Computed values

| formula | case | theory | remark | built-in voltage (top electron barrier minus bottom, at zero displacement field) [V] |
|---|---|---|---|---|
| W/o-Hf0.5Zr0.5O2/W stack in short circuit ((001)-oriented Pca2_1 film, (110)-oriented metal) | 8 cation planes thick, ordered alloy, bcc W strained to fit the film, abrupt single-domain model, polarization counted from cubic fluorite, with Zr in place of all the outermost cations at its top interface | r2SCAN+rVV10 | not checked against measurements; such voltages were far off in lab checks, mostly with the wrong sign | 0.04 |
| Pca2_1 Hf0.5Zr0.5O2(001) ferroelectric capacitor with RuAl(110) top and bottom electrodes in short circuit | 8 cation planes thick, ordered alloy, CsCl-type RuAl strained to fit the film, abrupt single-domain model, polarization counted from cubic fluorite, with 1/2 O added and 1/2 H added for each outermost cation at its top interface | RPBE on r2SCAN+rVV10 geometries | not checked against measurements; such voltages were far off in lab checks, mostly with the wrong sign | 0.07 |
| wurtzite AlN(0001) film sandwiched between Ti-terminated TiN(111) electrodes under short-circuit conditions | 8 cation planes thick, rock-salt TiN strained to fit the film, abrupt single-domain model, with 1 N added for each outermost cation at its top interface | RPBE on r2SCAN+rVV10 geometries | not checked against measurements; an electrode reconstructed; such voltages were far off in lab checks, mostly with the wrong sign | 0.99 |
| (0001)-oriented wurtzite Al0.67Sc0.33N between shorted (111)-oriented platinum electrodes | 8 cation planes thick, ordered alloy with zigzag chains of the rarer cation, fcc Pt strained to fit the film, abrupt single-domain model, with Ta in place of the metal of the electrode's first plane at its top interface | LDA on r2SCAN+rVV10 geometries | not checked against measurements; an electrode reconstructed; such voltages were far off in lab checks, mostly with the wrong sign | -0.67 |